Task: estimate the WC result for Nb2CP [P3m1] (remark: doubtful: it includes the strain energy of another functional's geometry).
Answer: formation energy -0.10 eV/atom

Task: estimate the PBE result for hcp Co [P63/mmc].
Answer: total magnetic moment per atom 1.59 μB per atom
Measurements on Co (P63/mmc) find a saturation moment per atom of 1.72 μB (extrapolated to 0 K).

Q: What does PBE give for FeNbS₄ [Pm, monoclinic]?
A: The electronic density of states near the Fermi level (within about 0.4 eV) is 0.487 states/eV per atom.

Task: estimate the PBE result for RbLiTi4O8 [F-43m].
Answer: calculated VBM–CBM gap 0.00 eV

Q: What does r2SCAN give for L10 FeNi [P4/mmm] (-2% uniaxial strain along [110])?
A: The electronic density of states near the Fermi level (within about 0.2 eV) is 0.588 states/eV per atom, the average Fermi velocity is 5.305 10⁵ m/s, the spin polarisation in the vicinity of the Fermi level is -54.67 %, the maximum spin magnetic moment on a single atom is 2.939 μB, the strain energy per atom is 0.916 meV atom⁻¹ and the uniaxial stress σ (positive in tension) is -1.670 GPa.
Measurements on unstrained Fe0.5Ni0.5 (alloy, Fm-3m) find an ordered moment of 2.54 μB (single crystal, for Fe, 300 K, disordered, neutron scattering).

Task: estimate the PBEsol result for TiNiSi₄ [P4/mmm, tetragonal] (on the lattice of CoNiSi4).
Answer: (ρλ)_c 8.810 10⁻¹⁶ Ω m²

Q: What does PBEsol+D3(BJ) give for AuAgZn₆ [R3̄m, rhombohedral] (at 7.5 GPa)?
A: The electronic density of states near the Fermi level (within about 0.2 eV) is 0.189 states/eV per atom.

Task: estimate the PBE result for AlTaO₄ [Cmmm, orthorhombic] (+5.4% shear strain between [100] and [001]) (remark: without LO-TO splitting).
Answer: highest-frequency Γ mode without LO–TO splitting 824 cm⁻¹

Q: What does TPSS give for Sr₃VMnO₈ [R3m, rhombohedral]?
A: The electron band mass is 1.87 mₑ.

Task: estimate the PBE result for PdNi3Ge4 [Pm] (-0.8% uniaxial strain along [100]).
Answer: electronic density of states near the Fermi level (within about 0.2 eV) 0.324 states/eV per atom, strain energy per atom 0.438 meV atom⁻¹ and uniaxial stress σ (positive in tension) -1.099 GPa

Task: estimate the r²SCAN+D3(BJ) result for an isolated sheet of Cd₂ZnCl₆ (+1.2% biaxial strain in its plane).
Answer: ionization potential 8.19 eV

Task: estimate the r2SCAN result for Si5C2Ge2Sn [R3m].
Answer: volume per atom 17.5 Å³/atom

Q: What does HSE06 give for InScAl₂N₄ [P3m1, trigonal] (at 3 GPa)?
A: The calculated VBM–CBM gap is 2.73 eV.

Task: estimate the MACE-MPA-0 (machine-learned potential) result for BaNbAsO₆ [P312, trigonal].
Answer: lowest Γ-point phonon frequency excluding acoustic modes (imaginary reported as negative) 70.19 cm⁻¹

Task: estimate the PBEsol result for KNaGa₂Te₄ [I422, tetragonal] (+1% uniaxial strain along [110]).
Answer: strain energy per atom 0.317 meV atom⁻¹ and uniaxial stress σ (positive in tension) 0.345 GPa

Task: estimate the PBEsol result for HgCdSeTe [R3m, rhombohedral].
Answer: formation energy -0.31 eV/atom

Task: estimate the PBE result for Mg₇Ti [P6̄m2, hexagonal].
Answer: total magnetic moment per atom 0.18 μB per atom

Task: estimate the rev-vdW-DF2 result for SnSi4C5 [P3m1] (+3% uniaxial strain along [1-100]).
Answer: calculated VBM–CBM gap 0.86 eV

Task: estimate the PBEsol result for CoPd [Pmmn, orthorhombic] (+0.75% biaxial strain in the (010) plane).
Answer: total magnetic moment per atom 1.06 μB per atom
When unstrained CoPd (phase not stated) is measured, the saturation moment per atom is 1.16 μB.

Q: What does PET-OMAD-S (machine-learned potential) give for Cu₂AgZn [Fm3̄m, cubic] (remark: without LO-TO splitting)?
A: The highest-frequency Γ mode without LO–TO splitting is 206 cm⁻¹.

Task: estimate the PBE result for Ga₄PAs₂Sb [Amm2, orthorhombic].
Answer: volume per atom 24.5 Å³/atom

Q: What does HSE06@PBE give for In₃AlO₆ [R3, rhombohedral] (+1.6% biaxial strain in the (0001) plane)?
A: The calculated minimum direct energy gap is 3.466 eV.

Q: What does PBE give for a sheet of Sn2GeS6 (on the lattice of Sn2GeSe6)?
A: The calculated minimum direct energy gap is 1.324 eV.

Q: What does optB88-vdW give for Ti₂CS₂ [I4/mmm, tetragonal] (-0.5% biaxial strain in the (001) plane) (remark: doubtful)?
A: The electronic density of states near the Fermi level (within about 0.2 eV) is 0.235 states/eV per atom.